First-principles data

AuRbSeTe2 (C2/c) / LDA / enthalpy of formation: -0.39 eV/atom
WC-type zirconium monotelluride / PBEsol / average DOS within approximately ±0.2 eV of the Fermi level: 0.149 states/eV per atom